DFT results

Within DFT-PBEsol, orthorhombic ordered Ga₀.₆Al₀.₄N [Imm2, orthorhombic] is found to have a lowest zone-center optical phonon frequency (negative if imaginary) of 131.0 cm^-1, a κ_l,avg (300 K) of 89.61 W/mK and a directionally averaged lattice thermal conductivity at 300 K without isotope scattering of 95.75 W/mK. In the lab, Ga0.6Al0.4N (alloy, P63mc) shows a thermal conductivity of 25 W/(m K) (300 K, 0.7 um thick HVPE film on sapphire, 3-omega).

Within DFT-PBEsol, Zr2CuSn [P4/mmm] (on the lattice of Ti2CuSn) is found to have a lowest zone-center optical phonon frequency (negative if imaginary) of 160.4 cm^-1.

Within DFT-PBEsol, SrLa2Te2F4 [I4/mmm] is found to have a lowest zone-center optical phonon frequency (negative if imaginary) of 63.04 cm^-1.

orthorhombic HfSn₂SiO₈ [Cmmm, orthorhombic] was studied in DFT-PBEsol, where its lowest zone-center optical phonon frequency (negative if imaginary) equals 64.25 cm^-1, its orientationally averaged electronic relative permittivity ε_r,∞ equals 4.474, its κ_l,avg (300 K) equals 10.45 W/mK, its directionally averaged lattice thermal conductivity at 300 K without isotope scattering equals 10.58 W/mK and its long-wavelength index of refraction (isotropic average) equals 2.115.

rhombohedral HfSeH₂ [R3m, rhombohedral] (under biaxial strain of -2.25% in the (0001) plane, other dimensions fixed) was studied in vdW-DF3-opt1, where its lowest zone-center optical phonon frequency (negative if imaginary) equals 176.6 cm^-1.

rhombohedral Si₃Ge₄ [R3̄m, rhombohedral] was studied in DFT-r2SCAN, where its lowest zone-center optical phonon frequency (negative if imaginary) equals 46.46 cm^-1, its κ_l,avg (300 K) equals 57.20 W/mK, its lattice thermal conductivity perpendicular to the c axis at 300 K equals 64.91 W/mK, its lattice thermal conductivity parallel to c (300 K) equals 41.77 W/mK and its directionally averaged lattice thermal conductivity at 300 K without isotope scattering equals 66.61 W/mK.

rhombohedral FeBiB₂O₆ [R3̄, rhombohedral] was studied in PET-OMat-S (machine-learned potential) (remark: not the ground state), where its lowest zone-center optical phonon frequency (negative if imaginary) equals 112.8 cm^-1.

Within PET-OMat-S (machine-learned potential), tetragonal PtRh₂Ru [I4̄m2, tetragonal] (uniaxial ε_[001] = +1.5%, ε_⊥ = 0) is found to have a lowest zone-center optical phonon frequency (negative if imaginary) of 138.9 cm^-1.

cubic AlCoIrNb [F4̄3m, cubic] was studied in PET-OMat-S (machine-learned potential), where its lowest zone-center optical phonon frequency (negative if imaginary) equals 145.1 cm^-1.

Within DFT-r2SCAN, orthorhombic MgSrSe₄ [I222, orthorhombic] is found to have a lowest zone-center optical phonon frequency (negative if imaginary) of 70.88 cm^-1, an orientationally averaged electronic relative permittivity ε_r,∞ of 6.715 and a long-wavelength index of refraction (isotropic average) of 2.591.

Within MACE-MPA-0 (machine-learned potential), tetragonal GaNiZr₄ [I422, tetragonal] is found to have a lowest zone-center optical phonon frequency (negative if imaginary) of 58.81 cm^-1.

orthorhombic TiAgCuFr₂S₄ [C222, orthorhombic] was studied in DFT-r2SCAN, where its lowest zone-center optical phonon frequency (negative if imaginary) equals 21.10 cm^-1.